r2SCAN predicts that a neutral Pt monovacancy in NbRu₂Pt (P4/mmm, #123) (periodic cell with 32 atoms) has a mean outward shift of the defect site's first shell of neighbours of -0.039 Å and a largest shift of a host atom of 0.063 Å.

r2SCAN gives neutral antisite Ir on the Al sublattice in V₆IrAl (Pm3̄, #200) (periodic cell with 32 atoms) a mean outward shift of the defect site's first shell of neighbours of -0.007 Å and a largest shift of a host atom of 0.012 Å.

PBEsol predicts that a neutral Ni monovacancy in La₂YNi (Pnma, #62) (periodic cell with 32 atoms) has a mean outward shift of the defect site's first shell of neighbours of -0.005 Å and a largest shift of a host atom of 0.134 Å.

HSE06 predicts that a neutral In-on-Al antisite (site 2 of 7) in InAl7P6As2 (Cm) (32-atom cell) has a mean outward shift of the defect site's first shell of neighbours of 0.125 Å and a largest shift of a host atom of 0.162 Å.

r2SCAN predicts that neutral antisite Al on the As sublattice (site 2 of 5) in GaAl₅PAs₅ (Pmm2, #25) (periodic cell with 24 atoms) has a mean outward shift of the defect site's first shell of neighbours of 0.091 Å and a largest shift of a host atom of 0.151 Å.

r2SCAN gives a neutral Au monovacancy (next to 1 Au and 2 Ga) in Sr₂Au₃Ga (Pmm2, #25) (periodic cell with 24 atoms) a mean outward shift of the defect site's first shell of neighbours of 0.004 Å and a largest shift of a host atom of 0.054 Å.

r²SCAN+D3(BJ) predicts that neutral antisite Se on the Sn sublattice (site 1 of 4) in ZrSn₄S₂Se₈ (P3m1, #156) (periodic cell with 45 atoms) has a mean outward shift of the defect site's first shell of neighbours of -0.005 Å and a largest shift of a host atom of 0.082 Å.

r2SCAN predicts that a neutral Pd monovacancy (next to 3 Hf, 3 In, 4 Pd and 1 Zr) in HfZrPd₄In₂ (P6̄m2, #187) (periodic cell with 32 atoms) has a mean outward shift of the defect site's first shell of neighbours of -0.147 Å and a largest shift of a host atom of 1.312 Å.

r2SCAN gives a neutral N-on-C antisite (site 3 of 3) in Nb6C5N (P-31m) (36-atom cell) a mean outward shift of the defect site's first shell of neighbours of 0.010 Å and a largest shift of a host atom of 0.028 Å.

r2SCAN gives a neutral Au vacancy in AgAuAl2O4 (P-6m2) (32-atom cell) a mean outward shift of the defect site's first shell of neighbours of 0.014 Å and a largest shift of a host atom of 0.067 Å.

r2SCAN gives a neutral S-on-Te antisite (site 1 of 2) in Y8As3Te4S (R-3m) (32-atom cell) a mean outward shift of the defect site's first shell of neighbours of -0.176 Å and a largest shift of a host atom of 0.176 Å.

r2SCAN gives neutral antisite Zn on the Hg sublattice in Cd₂HgZnS₄ (I4̄, #82) (periodic cell with 32 atoms) a mean outward shift of the defect site's first shell of neighbours of -0.185 Å and a largest shift of a host atom of 0.187 Å.